With DFT (r2SCAN), we obtain for CrNi6Au (space group No. 123) a stiffness matrix element C11 of 267 GPa, a stiffness matrix element C12 of 161 GPa, a stiffness matrix element C13 of 148 GPa, a stiffness matrix element C33 of 259 GPa, a stiffness matrix element C44 of 115 GPa and a stiffness matrix element C66 of 134 GPa.